First-principles data

compound  symmetry  theory  remark  result
Mo$_{4}$SiC$_{2}$P  P$\bar{6}$m2  PET-OMat-S (machine-learned potential)  without LO-TO splitting  ω$_{max}$(Γ) 567 1/cm
Nb3Ta2Mo4  P-3m1  HSE06 hybrid DFT  -  calculated band gap E$_{g}$ 0.00 eV